According to PBEsol, Ti on B's site in cubic BAs (F-43m) (charge -1, 2 unpaired electrons, Ti relaxed off the site, like an interstitial beside a vacancy) (remark: from a small supercell, whose images affect the defect strongly; sensitive to a small gap between the defect's levels) has an on-site force constant of Ti (softest direction) of 19.2 eV/Å², an on-site force constant of Ti (intermediate direction) of 22.0 eV/Å² and an on-site force constant of Ti (stiffest direction) of 22.0 eV/Å².
At the r²SCAN level, Ti in an interstitial position (Ti$_{i}$) in wurtzite aluminum nitride (charge state +2, 2 unpaired electrons) shows an on-site force constant of Ti (softest direction) of 21.9 eV/Å², an on-site force constant of Ti (intermediate direction) of 25.6 eV/Å² and an on-site force constant of Ti (stiffest direction) of 26.4 eV/Å².